Computed values

compound, space group, system, functional, remark, result
cobalt monosilicide (CoSi), P2_13, complex of one Co atom on an Si site and one Si vacancy, DFT (PBEsol), not checked against measurements; uses lower magnetic states in which it wasn't relaxed, binding energy for Si vacancy and Co on Si's site (positive means attraction) 0.07 eV
isolated W adatom on Mo(100), -, -, transition-state theory on r²SCAN+rVV10 with PBEsol's prefactor, "this method missed its lab check on barriers; the slab's magnetism may be an artefact; the prefactor is assumed, and may be tenfold off", exchange rate per path with a surface atom at 25 °C 3.1e-14 s⁻¹; exchange rate per path with a surface atom at 100 °C 5.1e-09 s⁻¹; exchange rate per path with a surface atom at 250 °C 0.0045 s⁻¹; exchange rate per path with a surface atom at 400 °C 8.9 s⁻¹
a single Ru adatom on Cu(100) with Co in a quarter of its top layer, -, -, transition-state theory on RPBE with PBEsol's prefactor, not checked against measurements; the added element's arrangement is assumed, "surface-diffusion hop rate per path, lowest-barrier direction, 25 °C 6.9e-11 s⁻¹; surface-diffusion hop rate per path, lowest-barrier direction, 100 °C 2.6e-06 s⁻¹; surface-diffusion hop rate per path, lowest-barrier direction, 250 °C 0.44 s⁻¹; surface-diffusion hop rate per path, lowest-barrier direction, 400 °C 350 s⁻¹"
wurtzite AlN with Ca on 16.7% of the cation sites and Ta on 8.33% of the cation sites, -, "stress-free, one quasi-random Al36Ca8Ta4N48 cell", DFT (PBEsol), -, "longitudinal bulk acoustic wave velocity along the c axis, open circuit 8.05 km s⁻¹"
Cl on O's site in amorphous In-Ga oxide (In:Ga = 3:1), -, "at an O site originally bonded to Ga at 1.81 Å, Ga at 1.99 Å, In at 2.10 Å", DD-PBE0, "a learned potential made the glass; not checked against measurements; one site in one model; the ion has left its site, so it's more like an interstitial near a neutral vacancy", (+/−) level's depth below the conduction band minimum -0.15 eV
an extra O atom in amorphous Ta50N32O18, -, "in one cell, at the most stable site, with nearby atoms Ta 2.00, Ta 2.09, Ta 2.11, Ta 2.17 Å away, without zero-point energy", DFT (r2SCAN), not checked against measurements; a learned potential made the glass, ΔE_sol per atom from triplet O2(g) at the lowest-energy site -4.41 eV
Al0.83Sc0.17N in the NaCl (B1) structure containing 8.33% lanthanum on the metal sites, -, "no applied stress, one SQS realization with cell contents Al36Sc8La4N48", HSE06 on r²SCAN+rVV10 geometries, this method missed its lab check, computed Eg (counting any defect levels) 2.52 eV
aqueous half-reaction [SnF(OH)5]²⁻ + 2 H⁺ + 2 e⁻ ⇌ [SnF(OH)3]²⁻ + 2 H2O, -, -, ωB97M-V/C-PCM//B3LYP-D4 with no outer waters, the same calculation in ωB97M-V/SMD missed its lab check, standard reduction potential vs. SHE -0.13 V
amorphous InGaZnO_x (In/Ga/Zn molar ratio 2/1/1), -, "O atom (bonded to 1 In and 2 Ga at 1.84 to 2.19 Å), no defects, quench #6", DFT (r2SCAN), such values missed their lab check; a learned potential made the glass, ¹⁷O quadrupole coupling C_Q (eQV_zz/h) 5.12 MHz; asymmetry parameter η of the electric field gradient tensor 0.88
bare TiN(100), -, "ordered monolayer of the phosphonic acid C8H19O3P (R-PO(OH)2 → RPO3H* + ½ H2, R = octyl), 4.48 molecules per nm², 2 per cell", BEEF-vdW on rev-vdW-DF2 geometries, this kind of calculation missed its lab check; such changes were mostly too negative, Φ_coated − Φ_uncoated 0.51 eV
the aqueous cleavage of the Si-O bond of SiF3-OSi(OH)3 (a cluster model of SiO2) by H2SO4, -, "3 further explicit waters, etchant at 1 mol/L, its parts already together, associative path", ωB97M-V/SMD//B3LYP-D4, "this method missed its lab check; in ωB97M-V/SMD it lies below a neighboring minimum, so is no barrier from that side", ΔG‡ for H transfer via TS3 measured from the separated reactants at 25 °C 45.8 kJ mol⁻¹
neutral Ga–N bond hydrolysis in Ga(OH)2(H2O)–NHGa(OH)2(H2O) (GaN cluster model) in water, -, hydrolytic cleavage in neat water with 3 additional explicit waters, LC-ωPBE-D3(BJ)/SMD//B3LYP-D4, "this method missed its lab check; the change with temperature is unreliable; the metal has fewer neighbors than in many solids, so may react far more easily than its film; the metal may hold too few waters; ωB97M-V's barriers on metals are below measured ones; forms with a further bridge, which can be much lower, were left out", "log₁₀(k_TST/s⁻¹) per bond (pure H₂O, 80 °C) 2.6; log₁₀(k_TST/s⁻¹) per bond (pure H₂O, 160 °C) 3.0"
intact Zn–O bond close to the interface between amorphous SiO2 and the amorphous InGaZnO4 beneath it (model 2), -, "0.1 Å into the amorphous SiO2 from interface 1, total charge 0, reaction: Zn-O + H2 → Zn-H + H-O", HISS, one path at one site in one model; may include a change elsewhere in the stack; not checked against measurements, "EIS − E(site⁰) − E(H2, gas) 0.18 eV; ETS relative to neutral site + H2(g) 1.77 eV; energy of the final state with respect to the neutral site plus free H2 0.34 eV"
Cl_O defect in a-In-Ga-Zn-O with a cation ratio of In:Ga:Zn = 3:2:1, -, "EF at the CBM, chemical potentials referenced to ½Cl2 and ½O2", HSE06 (relaxed in HSE06), "a learned potential made the glass; not checked against measurements; some of its traps are shallow in r2SCAN, and may ionise in a larger cell", "std. dev. of formation energy over sites, q = -1 0.77 eV"
amorphous In-Ga-Zn oxide (In:Ga:Zn = 1:3:2), -, metal with a share of the trapped electrons at an O vacancy holding one H (charge -1; with two electrons trapped on metals), LAK on r²SCAN geometries, such values missed their lab check; a learned potential made the glass; some sites may ionize in a larger cell; some sites aren't minima in HSE06; some sites include a lasting rearrangement of the glass; most sites are probably less stable than at charge +1, mean absolute ⁷¹Ga quadrupolar coupling constant C_Q over 14 sites where that atom is Ga 23.4 MHz; minimum absolute ⁷¹Ga quadrupolar coupling constant C_Q among 14 sites where that atom is Ga 13.6 MHz; max abs(C_Q) of ⁷¹Ga for 14 sites with Ga as that atom 33.0 MHz; standard deviation (1σ) of the magnitude of the ⁷¹Ga quadrupolar coupling constant C_Q over 14 sites where that atom is Ga 6.6 MHz
amorphous InGaZnO4 cooled from the melt at 270 K/ps, -, "Ga atom (bonded to 6 O; 3.51 Å from the defect) at an O vacancy holding one H (charge +1; as H on metal; the missing O was bonded to 2 In and 2 Zn; nearest metals Zn at 1.8 Å, Zn at 1.8 Å, In at 2.6 Å, In at 2.7 Å and Ga at 2.8 Å)", DFT (r2SCAN), "not checked against measurements; a learned potential made the glass; without the cell's charged background, about 0.2 eV higher per unit of positive charge; with the core hole its sign may differ", initial-state gallium 1s core-electron binding energy minus its mean value in the film without defects -0.37 eV; defect-induced initial-state shift in the Ga 1s binding energy of the same atom 0.15 eV
calcium disilicide (CaSi2), I4_1/amd, structure optimized with r2SCAN, hybrid DFT (HSE06), -, G/A (ballistic) across (001) 0.244 ×10¹⁵ S/m²; G/A (ballistic) across (100) 0.366 ×10¹⁵ S/m²; G/A (ballistic) across (110) 0.405 ×10¹⁵ S/m²; G/A (ballistic) across (101) 0.358 ×10¹⁵ S/m²; G/A (ballistic) across (111) 0.401 ×10¹⁵ S/m²
"slab model of the orthorhombic Pca21 HfO2 (011) surface (free-standing, 8 cation layers)", -, "c is the polar axis, O adatoms bound as peroxide, 3 per 37 Å² on each surface", r²SCAN+rVV10, not checked against measurements, "effective coordination number in cation layer 7, counted from the positively polarized surface 6.7; effective coordination number in cation layer 8, counted from the positively polarized surface 7.2"
hydrogen-terminated Si(001)-2×1 surface with one carbon atom just beneath the reaction site, -, "reaction SiH4(g) + H* → SiH3* + H2(g) (exchange with a surface group; the molecule's Si atom gives one of its own H atoms to the leaving group, and takes the surface's) at a surface Si atom, 2.36 nm² surface cell", r²SCAN+rVV10, not checked against measurements, "surface reaction barrier from the adsorbed reactant, E_act 2.36 eV; TS energy vs. separated reactants 2.16 eV; reverse activation barrier measured from the adsorbed final state 2.31 eV; overall activation energy, largest rise from any state to a later one, with desorption included 2.36 eV"
titanium disilicide (TiSi2), Fddd, "suspended 0.58 nm diameter [100]-oriented nanowire, bulk lattice parameters ordered a < b < c, periodic unit Ti3Si6 with 9 atoms", DFT (r2SCAN), "this method missed its lab check on elements' work functions; partly reconstructed from the ideal cut; magnetic here, unlike the bulk, perhaps spuriously; counted from a Fermi level inside its gap", work function 4.03 eV
gas-phase dissociation nBuSH⁺ → CH3CH2CH2CHSH⁺ + H, -, parent molecule: 1-butanethiol, ωB97M-V//ωB97X-D3(BJ), not checked against measurements, energy of dissociation at 0 K 1.65 eV
wurtzite beryllium oxide, P6_3mc, Cl interstitial (Cl_i), hybrid DFT (HSE06), a lower state may be missing; the guest may have taken a host atom's site; the host's gap may be too narrow; this method missed its lab check, (+/−) level relative to the valence band maximum 4.80 eV; (+/−) level's depth below the conduction band minimum 4.77 eV
"In(NMe2)3 adsorbed on fluorinated bixbyite In2O3(111), with 10.1 F per nm²", -, associative (non-dissociative) adsorption at 0.56 nm⁻², HSE06-D3//r²SCAN+rVV10, "not checked against measurements; the gap nearly closes, so it's sensitive to the cell and method; one of several forms of this termination; counts from the monomer, though the vapour can be largely dimers; a bond of the surface opens", E_ads (negative for stable adsorption) -3.84 eV
gas-phase reaction WF6 + cyclo[CH2SiH2CH2SiH2] → W(CH2SiH2CH2SiH2F)F5, -, second reactant: a molecular model of a carbosilane ring of two Si; surface modeled: a low-k organosilicate, PW6B95-D3(BJ)//ωB97X-D3(BJ), not checked against measurements, enthalpy of reaction at 298 K -68.1 kJ mol⁻¹
dissociative ionization of gaseous BH3(AsH3) to BH3⁺ + AsH3 + 2e⁻ by electron impact, -, -, B2GP-PLYP-D3(BJ)//ωB97X-D3(BJ), not checked against measurements, "Eth (thermochemical, 0 K) 12.46 eV"
"fluorinated α-Al2O3(0001), with 15.3 F per nm²", -, "ligand transfer F* + SiCl3(CH3) → Cl* + SiFCl2(CH3), which hands Cl to a top Al atom (originally bonded to 3 O and 3 F), 1.37 nm² cell", r²SCAN+rVV10, not checked against measurements; a surface atom is also pulled from its site, "reaction energy before product desorption, relative to the separated reactants 1.72 eV"
"hydroxylated monoclinic ZrO2(-111), with 4.5 bridging OH per nm²", -, "O atom (in C2F3O2; bonded to C; accepting 2 H bonds from O) of reacted CF3COOH (split into C2F3O2 (on Zr) and H (on O)), coverage 0.75 per nm²", HSE06 ΔSCF on r²SCAN+rVV10 geometries, "its lab check passed, but had no case like this; other products may be lower", "EB(O 1s) (adsorbate-free surface E_vac = 0, calibrated to one experimental line) 537.10 eV; O 1s CLS relative to the substrate component 2.46 eV"
product complex for the gas-phase silylation reaction MoO2F2 + SiH2Cl2 → MoO2(SiHCl2)F + HF, -, singlet state, ωB97M-V//ωB97X-D3(BJ), not checked against measurements, "enthalpy minus the summed enthalpies of the isolated reactants, all at 298 K 82.4 kJ mol⁻¹"
the aqueous cleavage of the Si-O bond of Si(OSiH3)3-OH (a cluster model of SiO2) by F⁻, -, "3 further explicit waters, etchant at 1 mol/L, associative path", LC-ωPBE-D3(BJ)/SMD//B3LYP-D4, this method missed its lab check, maximum Gibbs energy rise from the reactants or any minimum to a later transition state at 25 °C 97.7 kJ mol⁻¹; per-bond log10 TST rate (rate in s⁻¹) for 1 M etchant at T = 25 °C -4.3
gaseous LaCl2(AsH3), -, name: (arsine)dichlorolanthanum, ωB97M-V//ωB97X-D3(BJ), not checked against measurements, IE_ad 5.25 eV
the gas-phase ion-pair formation e⁻ + SbH2(NHMe) → SbH(NHMe)⁺ + H⁻ + e⁻, -, -, B2GP-PLYP-D3(BJ)//ωB97X-D3(BJ), not checked against measurements, "Eth (thermochemical, 0 K) 8.95 eV"
SiClF2* → SiClF* + F* on the Si-terminated (10-11) surface of hexagonal MoSi2, -, -, rev-vdW-DF2, this method missed its lab check, barrier height from the adsorbed reactant to the transition state 0.06 eV